crystal  symmetry  system  method  remark  result
monoclinic zirconia  P21/c, #14  complex of H in an interstitial position and Ta on the Zr site, charge -1, spin 1/2, about C1 symmetry, nucleus: Zr with 7 O at 2.07 to 2.26 Å, 3.53 Å from the atom with the most spin  r²SCAN on HSE06 geometries  hardly checked against measurements for such a metal; the isotropic part lacks core polarization; in a test radical the isotropic part was over 25% off the all-electron value  axial ⁹¹Zr hyperfine coupling b (A∥ = a + 2b) -0.51 MHz
4H-silicon carbide  -  complex of a missing Si atom and P on the Si site, on the hexagonal site of Si and the quasi-cubic site of Si, net spin 1 μB at charge -2 and 0 μB at charge -3  DD-r²SCAN  such values missed their lab check  relaxation energy (charge -2, from the geometry of charge -3) 0.40 eV; Huang Rhys factor (charge -2, from the geometry of charge -3) 5.3; effective phonon energy (charge -2, along the -2/-3 configuration coordinate) 69 meV; relaxation energy (charge -3, from the geometry of charge -2) 0.43 eV; Huang Rhys factor (charge -3, from the geometry of charge -2) 5.4; effective phonon energy (charge -3, along the -2/-3 configuration coordinate) 74 meV
α-cristobalite SiO2(101) with a single-silanol surface concentration of 4.9 × 10¹⁴ cm⁻²  -  reaction O-AlMeCl* + N2H4 → O-AlCl(NHNH2)* + CH4 (co-reactant's ligand exchange; following O-H* + AlMe2Cl → O-AlMeCl* + CH4; the grafted Al is bonded to one O and one OH of the surface), 1.63 nm² cell  HSE06-D3(BJ)//r²SCAN+rVV10 with a ωB97M-V cluster correction  not checked against measurements  reaction energy (from the separated reactants to the separated products) -0.76 eV; reaction energy (from the separated reactants to the adsorbed products, before desorption) -0.94 eV; desorption energy of the gaseous product 0.18 eV
As dangling bond (backed by one As, one Ga and one In) with added Br near the interface of Al2O3 on As-terminated In0.5Ga0.5As(001)  -  0.9 Å into the In0.5Ga0.5As from interface 1, the upper As-terminated (001) face of In0.5Ga0.5As against Al2O3  HISS  one site in one model; the site was built around H, so may be tight; a lower structure may be missing; the passivant also bonds to other atoms; not checked against measurements  binding energy (positive if bound) relative to a free Br atom (Fermi level at mid-gap of In0.5Ga0.5As) 2.02 eV; binding energy (positive if bound) relative to a free Br atom (Fermi level at the CBM of In0.5Ga0.5As) 1.60 eV
O3/GaN(0001), H on 3/4 of the outermost Ga atoms  -  coverage 0.95 per nm², intact  r²SCAN+rVV10  not checked against measurements; the gap nearly closes, so it's sensitive to the cell and method; the slab has an unscreened polarization field; at best metastable, as a reacted form is lower in r2SCAN+rVV10; a bond of the surface opens  adsorption energy (negative if bound) -1.58 eV
NiO(100) at zero adsorbate coverage  -  etch step COF2(g) → COF (on 1 Ni and 1 O) + F (on 2 Ni), with the surface's Ni-O parted (COF2 breaking its C-F bond), 1.38 nm² cell  HSE06-D3(BJ)//r²SCAN+rVV10  not checked against measurements; a higher saddle may lie on the way; a lower path may exist; no Hubbard U; the path starts from an adduct; the saddle covers only a later part of the step; the saddle covers only part of the step; the saddle may be that of another motion  activation barrier (from the adsorbed state) 0.69 eV; transition-state energy (relative to the separated reactants) -0.27 eV; reverse barrier 0.04 eV
the gas-phase dissociative ionization e⁻ + MoCl2(NMe2) → MoCl2 + NMe2⁺ (rearranged) + 2 e⁻  -  -  CCSD(T)//ωB97X-D3(BJ)  not checked against measurements  thermochemical threshold energy at 0 K 9.25 eV
carbon substituted for silicon near the interface of SiO2 with the (1-100) face of 4H-SiC  -  0.3 Å into the 4H-SiC from interface 2, at a site bonded to 3 C + 1 O  HSE  one site in one model; one charge is only metastable; this method missed its lab check  transition level above valence band of amorphous SiO2 (0/-2) 6.04 eV; transition level below conduction band of amorphous SiO2 (0/-2) 1.43 eV; transition level above valence band of 4H-SiC (-1/-2) 3.49 eV; transition level below conduction band of 4H-SiC (-1/-2) -0.35 eV; transition level above valence band of amorphous SiO2 (-1/-2) 5.99 eV; transition level below conduction band of amorphous SiO2 (-1/-2) 1.49 eV
clean monoclinic HfO2(001) surface  -  Ru atom (bonded to 10 C) of intact adsorbed RuCp2, coverage 0.95 per nm²  r²SCAN on r²SCAN+rVV10 geometries  the surface is metastable, as it has a lower form; a bond of the surface opens  Bader charge of Ru (ground state) 0.62 e; Bader charge of Ru (with the core hole, counting its charge) 0.38 e; adsorbate's gain of Bader electrons with the core hole (which overstates the charge transfer) 0.12
monoclinic gallium oxide  -  complex of Zn on the Ga site and Ge on the Ga site, charge 0, on the Ga site with 4 O at 1.84 to 1.87 Å  r²SCAN  such values missed their lab check  initial-state O 1s binding-energy shift from the perfect crystal (one atom 1.1 Å from the defect's centre) 0.17 eV; initial-state O 1s binding-energy shift from the perfect crystal (one atom 2.3 Å from the defect's centre, the lower in value of 2 sorts there) 0.46 eV; initial-state O 1s binding-energy shift from the perfect crystal (one atom 2.3 Å from the defect's centre, the higher in value of 2 sorts there) 0.68 eV; initial-state O 1s binding-energy shift from the perfect crystal (one atom 2.4 Å from the defect's centre) -0.62 eV; initial-state O 1s binding-energy shift from the perfect crystal (one atom 2.5 Å from the defect's centre) -0.43 eV; initial-state O 1s binding-energy shift from the perfect crystal (one atom 2.9 Å from the defect's centre) -0.03 eV
interstitial O near the interface of amorphous HfO2 on amorphous In2O3  -  1.0 Å into the amorphous In2O3 from interface 1, bonded to 1 Hf + 2 In at charge +2, bonded to 2 Hf + 2 In at charge -2  HSE  one site in one model; one charge is only metastable; the glass itself may hold the carrier; the defect moves or rebonds away from this site; not converged with the cell's size; its depth differs with its charge; this method missed its lab check  transition level above valence band of amorphous In2O3 (0/-1) 2.19 eV; transition level below conduction band of amorphous In2O3 (0/-1) -0.15 eV; transition level above valence band of amorphous HfO2 (0/-1) 2.47 eV; transition level below conduction band of amorphous HfO2 (0/-1) 3.09 eV
wurtzite zinc oxide  -  complex of Mg on the Zn site and Li on the Zn site, charge 0, spin 1/2, about Cs symmetry, nucleus: O with 3 Zn at 2.01 to 2.02 Å, with the most spin  HSE  -  isotropic ¹⁷O hyperfine coupling a -46.7 MHz; axial ¹⁷O hyperfine coupling b (A∥ = a + 2b) -112 MHz; quadrupole coupling eQVzz/h of ¹⁷O -12.0 MHz; field-gradient asymmetry η 0.00; net spin on the atom (in its Voronoi cell) 0.748 electrons; net s spin on the atom (in its PAW sphere) 0.011 electrons
α-alumina  -  complex of Y on the Al site and C on the Al site, charge +2, spin 1/2, about C1 symmetry, nucleus: O with 2 Al at 1.76 to 1.81 Å and 1 Y at 2.02 Å, 2.39 Å from the atom with the most spin  DD-PBE0 on HSE06 geometries  -  isotropic ¹⁷O hyperfine coupling a -13.2 MHz; axial ¹⁷O hyperfine coupling b (A∥ = a + 2b) -8.78 MHz; quadrupole coupling eQVzz/h of ¹⁷O -2.21 MHz; net spin on the atom (in its Voronoi cell) 0.048 electrons
polar Pca2₁ phase of ZrO2 with 6.25 cat.% La and compensating vacancies on 1.56% of O sites  -  (111) film at -3% biaxial strain, one quasi-random Zr30La2O63 cell, uniform polarization reversal with oxygen crossing the cation planes, through Pbcm  r²SCAN+rVV10  -  volume per cation site (at the transition state) 32.98 Å³; calculated band gap (at the transition state) 3.62 eV
HCO adsorbed on Rh(211) precovered with 1.7 hfac per nm²  -  1.78 nm² cell, hfac: hexafluoroacetylacetonate  r²SCAN+rVV10//rev-vdW-DF2  the same calculation in rev-vdW-DF2 missed its lab check on clean surfaces; the layer has a lower arrangement that the search missed; the search may have missed a lower arrangement of the layer; the slab's lower magnetic state isn't used  formation energy (against CH4(g), H2O(g) and H2(g)) 1.08 eV
the reaction Mo(CO)4* → Mo(CO)3* + CO* on Mo/Si-terminated tetragonal MoSi2(110)  -  -  harmonic transition-state theory on optB88-vdW//rev-vdW-DF2  the same calculation in rev-vdW-DF2 missed its lab check on barriers; a ligand is bound by another atom than usual  log10 of the forward rate constant in s⁻¹ (200 °C) 11.5; log10 of the forward rate constant in s⁻¹ (300 °C) 11.9; log10 of the forward rate constant in s⁻¹ (400 °C) 12.2
Cu2O(111) (clean surface)  -  surface O atom (bonded to Cu, and to C and Al of the adsorbate; 1.2 Å above the adsorbate-free surface's top heavy atom) beside reacted AlMe3 (split into CH3Al (on O), CH3 (on O) and CH3CuO (with CuO from the slab, with no bond to the surface)), coverage 0.81 per nm²  HSE06 ΔSCF on r²SCAN+rVV10 geometries  its lab check passed, but had no case like this; another termination may be more stable; the surface is metastable, as it has a lower form; includes a rearrangement of the slab; other products may be lower  core-level O 1s binding energy (from the vacuum level of the adsorbate-free surface, calibrated to one measured line) 536.43 eV; core-level O 1s binding-energy shift (relative to the substrate's own line) 0.76 eV
gaseous Pt(CO)3(PMe3)  -  name: tricarbonyl(trimethylphosphine)platinum  binary-encounter-Bethe (BEB) theory on G0W0 levels//ωB97X-D3(BJ)  not checked against measurements  total electron-impact ionization cross section at 50 eV 27.5 Å²; total electron-impact ionization cross section at 70 eV 29.3 Å²; total electron-impact ionization cross section at 100 eV 28.8 Å²; total electron-impact ionization cross section at 200 eV 23.3 Å²; total electron-impact ionization cross section at 500 eV 13.9 Å²; total electron-impact ionization cross section at 1000 eV 8.49 Å²
gas-phase formation of WH3F3 and AlH2F from WH2F4 and AlH3 via ligand exchange  -  -  ωB97X-D3(BJ)  -  transition-state entropy at 298 K and 1 bar (relative to the separated reactants, singlet path) -158.5 J/(mol K); zero-point contribution to the transition-state enthalpy (relative to the separated reactants, singlet path) 12.9 kJ/mol
Si2N2O (disilicon dinitride oxide)  Cmc21, #36  complex of B on the Si site and B on the Si site, charge -1, spin 1/2, about C1 symmetry, nucleus: B with 1 O at 1.47 Å and 3 N at 1.55 to 1.69 Å, part of the defect, 1.69 Å from the atom with the most spin  DD-PBE0 on HSE06 geometries  -  isotropic ¹¹B hyperfine coupling a -17.1 MHz; axial ¹¹B hyperfine coupling b (A∥ = a + 2b) 2.06 MHz; quadrupole coupling eQVzz/h of ¹¹B 0.87 MHz; net spin on the atom (in its Voronoi cell) -0.012 electrons
amorphous In-Ga oxide (In:Ga = 1:1)  -  O atom (bonded to 1 In and 2 Ga; 3.46 Å from the defect) at an O vacancy holding two H (charge +2; as one H on metal and a hydroxyl; the missing O was bonded to 3 In and 1 Ga; nearest metals In at 2.0 Å, In at 2.2 Å, Ga at 2.4 Å, In at 2.8 Å and In at 3.8 Å)  LAK on r²SCAN geometries  such values missed their lab check; a learned potential made the glass  quadrupole coupling C_Q of ¹⁷O 3.94 MHz
cleavage of the Si–Si bond in the Si cluster model Si(SiH3)2(OH)-SiH3 by NH3 in water  -  3 further explicit waters, etchant at 1 mol/L, associative path  DLPNO-CCSD(T)/CBS//B3LYP-D4 plus ωB97M-V/SMD solvation  this method missed its lab check; rough, as its top isn't a saddle  Gibbs energy barrier at 25 °C (largest rise from the reactants or any minimum reached first) 130.2 kJ/mol; log10 of the Eyring rate per bond in s⁻¹ (25 °C, 1 mol/L of etchant) -10.0
diamond cubic Si  Fd-3m  Al on Si's site next to interstitial Cr, charge +1, Cs but nearly C3v symmetry, atom: the defect's Al, with 4 Si and 1 Cr as neighbours  RPBE at r²SCAN's lattice  -  single-atom (Einstein) wavenumber (stiffest axis, with all other atoms held, 64-site cell, one k-point) 436 cm-1
free-standing α-PbO2-type (Pbcn) GeO2(001) slab with 6 cation layers  -  indexed on a 4.3 × 5.3 × 4.8 Å cell, 2×1 cell, with 5 H2O taken up on each face per 46 Å² cell  r²SCAN+rVV10  this method missed its lab check  surface energy (mean of both faces, relative to the crystal and free H2O at 0 K) -0.70 J/m2; energy change from the bare film (per H2O taken up, negative if favorable) -1.389 eV
reaction Hf(cyclo[CCHCHCHCH])(Cp)* → Hf(Cp)* + cyclo[CCHCHCHCH]* on Hf/N-terminated HfN(100)  -  -  r²SCAN+rVV10//rev-vdW-DF2  the same calculation in rev-vdW-DF2 missed its lab check; DFT didn't follow the whole path  activation barrier from the adsorbed reactant 1.53 eV
Ir(C2H4)2(acac) on Ir(111) with 5.0 C2H5 nm⁻² preadsorbed  -  1.61 nm² cell, acac: acetylacetonate  RPBE//rev-vdW-DF2  the same calculation in rev-vdW-DF2 missed its lab check on clean surfaces  adsorption energy (negative if bound) 0.47 eV
inward diffusion of B on Si/Ti-terminated TiSi2 (C54) (131)  -  axes a < b < c, 1.4 B atoms/nm², from its most stable site up to 2.15 Å deep to that 2.15 to 4.3 Å deep  BEEF-vdW on rescaled rev-vdW-DF2 geometries  not checked against measurements; the saddle leads to a state with a displaced host atom  overall barrier (without zero-point energy) 1.23 eV
ZrN (zirconium nitride)  Fm-3m, #225  free-standing [100] nanowire (d = 1.03 nm), 32 atoms per repeat, as Zr16N16  r²SCAN  -  mean change in bond length on relaxing from the ideal cut -1.0 %; largest distance between nuclei across the wire 9.4 Å
gaseous BMe(hfac)  -  name: (hexafluoroacetylacetonato)(methyl)boron  ωB97M-V//ωB97X-D3(BJ)  not checked against measurements  adiabatic ionization energy 7.57 eV
AlCl3 adsorbed on Al-terminated θ-CuAl2(001) precovered with 1.1 iPr-amd per nm²  -  1.83 nm² cell, iPr-amd: N,N'-diisopropylacetamidinate  rev-vdW-DF2  -  shortest bond from adsorbate Al to surface Al 2.58 Å; shortest bond from adsorbate Cl to surface Al 2.48 Å; longest Al-Cl bond length within the adsorbate 2.28 Å
ordered Hf0.5Zr0.5O2  Pc, #7  complex of a missing O atom and Ga on the Hf site, polar orthorhombic phase, Hf and Zr in alternate (001) planes, charge 0, spin 1/2, on the O site with 2 Hf and 1 Zr at a mean 2.11 Å, about C1 symmetry, nucleus: O with 1 Ga at 1.99 Å and 2 Zr at 2.01 to 2.13 Å, 1.99 Å from the atom with the most spin  DD-PBE0 on HSE06 geometries  this charge is never the stable one  isotropic ¹⁷O hyperfine coupling a -28.8 MHz; axial ¹⁷O hyperfine coupling b (A∥ = a + 2b) -6.23 MHz; quadrupole coupling eQVzz/h of ¹⁷O -2.48 MHz; net spin on the atom (in its Voronoi cell) 0.044 electrons
amorphous multicomponent oxide with In, Ga and Zn cations in a mole ratio of 4:2:3  -  metal with a share of the trapped electrons at an O vacancy holding one H (charge -1; with two electrons trapped on metals)  HSE06 ΔSCF on r²SCAN geometries  not checked against measurements; a learned potential made the glass; without the cell's charged background, about 0.2 eV higher per unit of positive charge; most sites may ionize in a larger cell; some sites include a lasting rearrangement of the glass; most sites are probably less stable than at charge +1  core-level Ga 2p binding-energy shift (relative to its element's mean in the defect-free film, mean over 5 sites where that is Ga) -0.55 eV; core-level Ga 2p binding-energy shift (relative to its element's mean in the defect-free film, lowest of 5 sites where that is Ga) -0.65 eV; core-level Ga 2p binding-energy shift (relative to its element's mean in the defect-free film, highest of 5 sites where that is Ga) -0.24 eV; core-level In 3d binding-energy shift (relative to its element's mean in the defect-free film, mean over 27 sites where that is In) -0.45 eV; core-level In 3d binding-energy shift (relative to its element's mean in the defect-free film, lowest of 27 sites where that is In) -1.13 eV; core-level In 3d binding-energy shift (relative to its element's mean in the defect-free film, highest of 27 sites where that is In) 0.19 eV